{"compound": "Mn6RhPt", "space_group": "P4/mmm", "method": "r2SCAN meta-GGA", "formation energy [eV/atom]": -0.39}
{"compound": "TiSeCl", "space_group": "Pnma", "method": "r²SCAN+D4", "formation energy [eV/atom]": -1.61}